Simulation summary

At the HSE06 on r2SCAN geometries level, an In atom (bonded to 5 O at 2.03 to 2.21 Å) in low-density non-crystalline InGaZnO₄ (mass density 4.75 g/cm³) (defect-free quenched configuration #8) (remark: such values missed their lab check, which had only other elements; a learned potential made the glass) shows an indium-115 quadrupolar coupling C_Q of -284 MHz.